| crystal | symmetry | case | functional | remark | result |
|---|---|---|---|---|---|
| intact C–O bond near the interface between SiO2 and 4H-SiC(1-100) | - | 0.4 Å into the amorphous SiO2 from interface 1, total charge 0, reaction: C-O + H2O → C-OH + H-O | RPBE | one path at one site in one model; may include a change elsewhere in the stack; not checked against measurements | TS energy referenced to the separated reactants, neutral site and gas-phase H2O 2.96 eV |
| antiparallel bilayer of H-WTe2 on GaS in AbbA AcA stacking | - | stacking notation starts at the bottom, capitals mark anions, common in-plane lattice imposed on the layers | rev-vdW-DF2 | not checked against measurements | dipole potential step (upper vacuum relative to lower vacuum) 3.3 mV |
| ordered Hf0.5Zr0.5O2 | No. 7 | W–Y defect pair (WHf–YZr), polar orthorhombic phase, Hf and Zr in alternate (001) planes, charge +1, atom: O with 1 W at 1.90 Å, 1 Y at 2.22 Å and 1 Zr at 2.23 Å, 1.9 Å from the defect | HSE06 ΔSCF on r2SCAN geometries | such values missed their lab check | O 1s core-level shift relative to the same site in the perfect crystal 0.67 eV; O 1s XPS chemical shift vs. the mean of all oxygen sites in the defect-free crystal 0.43 eV |
| the gas-phase silylation TaCl5 + Si2Cl6 → Ta(SiCl3)Cl4 + SiCl4 | - | - | ωB97X-D3(BJ) | an atom bridges the metal and another atom in the product | length of the newly formed Ta–Si bond in the first product 2.56 Å; Mayer bond order of the new Ta-Si bond in the first product 0.85; Hirshfeld charge of Ta in the first product 0.47 e |